Within SevenNet-l3i5 (machine-learned potential), the Pb₃SSe₂ (010) surface in No. 15 (6.4 Å thick film) is found to have an E_surf of 0.51 J m⁻².